Computed values

1L GeSe (SnS-type) with a neutral 180° domain wall (at -2% strain along the armchair axis with the other axis held, started between two rows, two walls per 10 cells) was studied in r²SCAN+rVV10 (remark: not checked against measurements; the wall may be at a saddle, and functionals differ widely), where its domain wall energy (negative if stripe domains are favored) equals 155.07 meV/Å, its wall width (steepest-slope definition, between rows) equals 3.7 Å and its ratio of the peak polar displacement between domain walls to that of the monodomain layer equals 1.02.